Simulation summary

r²SCAN shifted to the HSE06 gap run on RhGeSe (space group P21) finished: refractive index extrapolated to infinite wavelength = 4.59, ε_inf = 21.1, 589 nm refractive index = 4.83, long-wavelength birefringence = 0.211, birefringence value (Δn) at λ = 589 nm = 0.780, direct optical absorption onset E_onset at 1 μm⁻¹ = 1.00 eV
r²SCAN+rVV10 shifted to the HSE06 gap run on La3ScS6 (space group R-3) finished: refractive index extrapolated to infinite wavelength = 2.36, ε_inf = 5.58, 589 nm refractive index = 2.50, long-wavelength birefringence = 0.047, birefringence value (Δn) at λ = 589 nm = 0.054, Abbe's number = 13
r²SCAN+rVV10 shifted to the HSE06 gap run on MgCdI4 (space group R-3m) finished: refractive index extrapolated to infinite wavelength = 2.14, ε_inf = 4.56, 589 nm refractive index = 2.22, long-wavelength birefringence = 0.030, birefringence value (Δn) at λ = 589 nm = 0.035, Abbe's number = 19
r²SCAN shifted to the HSE06 gap run on orthorhombic Sr2BN2Cl (space group Pnma) finished: refractive index extrapolated to infinite wavelength = 1.84, ε_inf = 3.39, 589 nm refractive index = 1.88, long-wavelength birefringence = 0.128, birefringence value (Δn) at λ = 589 nm = 0.145, Abbe's number = 30
r²SCAN+rVV10 shifted to the HSE06 gap run on CuMgCl3 (space group P21/m) finished: refractive index extrapolated to infinite wavelength = 1.79, ε_inf = 3.22, 589 nm refractive index = 1.82, long-wavelength birefringence = 0.060, birefringence value (Δn) at λ = 589 nm = 0.066, Abbe's number = 40
r²SCAN shifted to the HSE06 gap run on Rb3NbF6 (space group P-1) finished: refractive index extrapolated to infinite wavelength = 1.47, ε_inf = 2.17, 589 nm refractive index = 1.48, long-wavelength birefringence = 0.018, birefringence value (Δn) at λ = 589 nm = 0.020, direct optical absorption onset E_onset at 1 μm⁻¹ = 4.69 eV
r²SCAN+U shifted to the HSE06 gap run on monoclinic iron(II) fluoride (FeF2) (space group C2/m) finished: refractive index extrapolated to infinite wavelength = 1.53, ε_inf = 2.34, 589 nm refractive index = 1.54, long-wavelength birefringence = 0.019, birefringence value (Δn) at λ = 589 nm = 0.020, Abbe's number = 57 [experiment: FeF2 (tetragonal, P42/mnm): refractive index 1.524 (single crystal, at 589 nm, along c, 298 K)]
r²SCAN shifted to the HSE06 gap run on monoclinic Sr2LaIrO6 (space group C2/m) finished: refractive index extrapolated to infinite wavelength = 2.27, ε_inf = 5.17, 589 nm refractive index = 2.52, long-wavelength birefringence = 0.153, birefringence value (Δn) at λ = 589 nm = 0.291, direct optical absorption onset E_onset at 1 μm⁻¹ = 1.61 eV
r²SCAN+rVV10 shifted to the HSE06 gap run on orthorhombic AgScNpSe4 (space group Imma) finished: refractive index extrapolated to infinite wavelength = 2.75, ε_inf = 7.57, 589 nm refractive index = 3.28, long-wavelength birefringence = 0.106, birefringence value (Δn) at λ = 589 nm = 0.205, direct optical absorption onset E_onset at 1 μm⁻¹ = 1.96 eV
r²SCAN shifted to the HSE06 gap run on monoclinic Sr2SiF8 (space group C2/m) finished: refractive index extrapolated to infinite wavelength = 1.42, ε_inf = 2.01, 589 nm refractive index = 1.42, long-wavelength birefringence = 0.021, birefringence value (Δn) at λ = 589 nm = 0.021, Abbe's number = 120
r²SCAN+rVV10 shifted to the HSE06 gap run on orthorhombic Na8Bi2Se (space group Immm) finished: refractive index extrapolated to infinite wavelength = 2.94, ε_inf = 8.63, 589 nm refractive index = 3.41, long-wavelength birefringence = 0.188, birefringence value (Δn) at λ = 589 nm = 0.283, direct optical absorption onset E_onset at 1 μm⁻¹ = 0.64 eV
r²SCAN shifted to the HSE06 gap run on La2MgH8 (space group Immm) finished: refractive index extrapolated to infinite wavelength = 2.40, ε_inf = 5.76, 589 nm refractive index = 2.57, long-wavelength birefringence = 0.145, birefringence value (Δn) at λ = 589 nm = 0.226, direct optical absorption onset E_onset at 1 μm⁻¹ = 3.21 eV
r²SCAN shifted to the HSE06 gap run on orthorhombic Lu2TiO5 (space group Cmcm) finished: refractive index extrapolated to infinite wavelength = 1.98, ε_inf = 3.92, 589 nm refractive index = 2.02, long-wavelength birefringence = 0.050, birefringence value (Δn) at λ = 589 nm = 0.053, Abbe's number = 32
r²SCAN+U+rVV10 shifted to the HSE06 gap run on triclinic W2OF8 (space group P1) finished: refractive index extrapolated to infinite wavelength = 1.85, ε_inf = 3.42, 589 nm refractive index = 1.99, long-wavelength birefringence = 0.389, birefringence value (Δn) at λ = 589 nm = 0.675, direct optical absorption onset E_onset at 1 μm⁻¹ = 1.90 eV
r²SCAN+rVV10 shifted to the HSE06 gap run on triclinic C14H28CuN2O12S2 (space group P-1) finished: refractive index extrapolated to infinite wavelength = 1.61, ε_inf = 2.59, 589 nm refractive index = 1.63, long-wavelength birefringence = 0.150, birefringence value (Δn) at λ = 589 nm = 0.163, Abbe's number = 43
r²SCAN+rVV10 shifted to the HSE06 gap run on monoclinic C9H13NO2S (space group P2_1) finished: refractive index extrapolated to infinite wavelength = 1.72, ε_inf = 2.95, 589 nm refractive index = 1.75, long-wavelength birefringence = 0.223, birefringence value (Δn) at λ = 589 nm = 0.252, Abbe's number = 29
r²SCAN+rVV10 shifted to the HSE06 gap run on OsOF3 (space group Cmcm) finished: refractive index extrapolated to infinite wavelength = 2.71, ε_inf = 7.33, 589 nm refractive index = 3.40, long-wavelength birefringence = 1.365, birefringence value (Δn) at λ = 589 nm = 2.558, direct optical absorption onset E_onset at 1 μm⁻¹ = 2.54 eV
r²SCAN shifted to the HSE06 gap run on trigonal zinc sulfide (ZnS) (space group P3m1) finished: refractive index extrapolated to infinite wavelength = 2.28, ε_inf = 5.21, 589 nm refractive index = 2.37, long-wavelength birefringence = 0.002, birefringence value (Δn) at λ = 589 nm = 0.003, Abbe's number = 20 [experiment: ZnS (phase not stated): refractive index 2.36 (Ag-activated scintillator), electronic permittivity 5.1 (square of refractive index); ZnS (wurtzite, P63mc): size of the birefringence 0.02]
r²SCAN+rVV10 shifted to the HSE06 gap run on monoclinic Hg3PuS2Cl6 (space group C2/m) finished: refractive index extrapolated to infinite wavelength = 2.15, ε_inf = 4.61, 589 nm refractive index = 2.27, long-wavelength birefringence = 0.282, birefringence value (Δn) at λ = 589 nm = 0.313, direct optical absorption onset E_onset at 1 μm⁻¹ = 2.48 eV
r²SCAN+rVV10 shifted to the HSE06 gap run on CaAg2F12 (space group P-4m2) finished: refractive index extrapolated to infinite wavelength = 1.94, ε_inf = 3.77, 589 nm refractive index = 2.08, long-wavelength birefringence = 0.008, birefringence value (Δn) at λ = 589 nm = 0.033, Abbe's number = 8.2
r²SCAN shifted to the HSE06 gap run on orthorhombic ZnSiAsP (space group I2_12_12_1) finished: refractive index extrapolated to infinite wavelength = 3.11, ε_inf = 9.67, 589 nm refractive index = 3.47, long-wavelength birefringence = 0.024, birefringence value (Δn) at λ = 589 nm = 0.056, direct optical absorption onset E_onset at 1 μm⁻¹ = 2.74 eV
r²SCAN shifted to the HSE06 gap run on monoclinic Bi2MgMnS4Br2 (space group C2/m) finished: refractive index extrapolated to infinite wavelength = 2.66, ε_inf = 7.05, 589 nm refractive index = 2.88, long-wavelength birefringence = 0.257, birefringence value (Δn) at λ = 589 nm = 0.354, direct optical absorption onset E_onset at 1 μm⁻¹ = 2.82 eV
r²SCAN+rVV10 shifted to the HSE06 gap run on rhombohedral Tl4Y3US8 (space group R-3m) finished: refractive index extrapolated to infinite wavelength = 2.72, ε_inf = 7.42, 589 nm refractive index = 2.46, long-wavelength birefringence = 0.062, birefringence value (Δn) at λ = 589 nm = 0.191, direct optical absorption onset E_onset at 1 μm⁻¹ = 1.27 eV
r²SCAN+U+rVV10 shifted to the HSE06 gap run on monoclinic Tl2MnPuCl8 (space group P2/m) finished: refractive index extrapolated to infinite wavelength = 2.06, ε_inf = 4.25, 589 nm refractive index = 1.92, long-wavelength birefringence = 0.377, birefringence value (Δn) at λ = 589 nm = 0.259, direct optical absorption onset E_onset at 1 μm⁻¹ = 1.25 eV
r²SCAN+rVV10 shifted to the HSE06 gap run on trigonal CsRbTl2Te2 (space group P-3m1) finished: refractive index extrapolated to infinite wavelength = 2.77, ε_inf = 7.70, 589 nm refractive index = 3.38, long-wavelength birefringence = 0.132, birefringence value (Δn) at λ = 589 nm = 0.159, direct optical absorption onset E_onset at 1 μm⁻¹ = 2.26 eV
r²SCAN+U shifted to the HSE06 gap run on MgNiNpO6 (space group C2/c) finished: refractive index extrapolated to infinite wavelength = 2.43, ε_inf = 5.89, 589 nm refractive index = 2.67, long-wavelength birefringence = 0.401, birefringence value (Δn) at λ = 589 nm = 0.527, direct optical absorption onset E_onset at 1 μm⁻¹ = 2.42 eV
r²SCAN shifted to the HSE06 gap + spin-orbit coupling run on monoclinic Na2Pb3ThS6 (space group C2/m) finished: refractive index extrapolated to infinite wavelength = 2.77, ε_inf = 7.68, 589 nm refractive index = 3.10, long-wavelength birefringence = 0.116, birefringence value (Δn) at λ = 589 nm = 0.162, direct optical absorption onset E_onset at 1 μm⁻¹ = 2.45 eV
r²SCAN shifted to the HSE06 gap run on monoclinic KF2 (space group C2) finished: refractive index extrapolated to infinite wavelength = 1.46, ε_inf = 2.14, 589 nm refractive index = 1.49, long-wavelength birefringence = 0.217, birefringence value (Δn) at λ = 589 nm = 0.254, Abbe's number = 20
r²SCAN shifted to the HSE06 gap run on tetragonal Ag5BiF8 (space group I-4) finished: refractive index extrapolated to infinite wavelength = 1.88, ε_inf = 3.52, 589 nm refractive index = 1.92, long-wavelength birefringence = 0.015, birefringence value (Δn) at λ = 589 nm = 0.019, Abbe's number = 24
r²SCAN shifted to the HSE06 gap run on Cs2RbKF4 (space group P2/m) finished: refractive index extrapolated to infinite wavelength = 1.48, ε_inf = 2.19, 589 nm refractive index = 1.49, long-wavelength birefringence = 0.004, birefringence value (Δn) at λ = 589 nm = 0.004, Abbe's number = 81
r²SCAN shifted to the HSE06 gap run on half-Heusler ZrPtPb finished: refractive index extrapolated to infinite wavelength = 4.09, ε_inf = 16.7, 589 nm refractive index = 5.72, direct optical absorption onset E_onset at 1 μm⁻¹ = 2.05 eV, calculated absorption onset relative to the band gap = 0.95 eV, direct optical absorption onset E_onset at 10 μm⁻¹ = 2.20 eV
r²SCAN+rVV10 shifted to the HSE06 gap run on Ca3As2 (space group P-3m1) finished: refractive index extrapolated to infinite wavelength = 2.73, ε_inf = 7.44, 589 nm refractive index = 3.27, long-wavelength birefringence = 0.055, birefringence value (Δn) at λ = 589 nm = 0.159, direct optical absorption onset E_onset at 1 μm⁻¹ = 2.36 eV